{"compound": "WMo2", "system": "(110)-oriented slab, about 9 Å thick, with Nb for the outermost Mo", "method": "PBEsol", "electron work function [eV]": 4.68}
{"compound": "NiVTe4", "space_group": "P2_1/m, #11", "system": "(010) slab, 3.6 Å film", "method": "PBE", "remark": "doubtful: it includes the strain energy of another functional's geometry", "surface energy per unit area [J/m^2]": 0.19}
{"compound": "IrRh3As4I4", "system": "2D form", "method": "MACE-MPA-0 (machine-learned potential)", "E_f [eV atom⁻¹]": -0.11}
{"compound": "rock salt barium selenide", "space_group": "Fm-3m, #225", "system": "(001) slab, 6.6 Å film", "method": "PBEsol", "surface energy per unit area [J/m^2]": 0.32}
{"compound": "NaCuAs", "space_group": "P6_3/mmc, #194", "system": "neutral copper vacancy (V_Cu), 24-atom cell", "method": "r2SCAN", "remark": "doubtful", "DOS near EF (about ±0.4 eV) [states/eV per atom]": 0.560}
{"compound": "titanium dioxide", "space_group": "Pnma, #62", "system": "(010) slab, 5.7 Å film", "method": "PBE+U", "valence band maximum below the vacuum level [eV]": 7.65, "experimental value": "TiO2 (phase not stated): ionisation energy = 7.3 eV"}
{"compound": "monoclinic hafnium oxide", "space_group": "P2_1/c, #14", "system": "(010) slab, 7.7 Å film", "method": "PBEsol", "calculated band gap [eV]": 1.94, "experimental value": "bulk HfO2 (monoclinic, P21/c): band gap = 6.0 eV (approximate)"}
{"compound": "B2 NiAl", "space_group": "Pm-3m", "system": "Ga substituting for Al, 1 in 16", "method": "PBE", "remark": "doubtful: it includes the strain energy of another functional's geometry", "ΔE_sub [eV]": 0.63}
{"compound": "ordered AlP0.75As0.25", "space_group": "R3m, #160", "system": "(11-20) slab, 3.9 Å film", "method": "HSE06", "calculated band gap [eV]": 2.91}
{"compound": "TiTaSi4", "space_group": "F222, #22", "system": "(110) slab, 8.3 Å film", "method": "PBEsol", "DOS near EF (about ±0.2 eV) [states/eV per atom]": 0.574}
{"compound": "AgAl", "space_group": "R-3m, #166", "system": "neutral aluminum vacancy (V_Al), 32-atom cell, Al-rich", "method": "PBE", "formation energy E_f [eV]": 0.59}
{"compound": "rock salt zirconium nitride", "space_group": "Fm-3m, #225", "system": "nitrogen-site carbon (C_N), 1 in 16", "method": "PBE", "unit cell dimension a [angstrom]": 4.592, "⟨d⟩ from the doped site to its 6 NNs [angstrom]": 2.282, "relative change in volume per atom [%]": 0.488}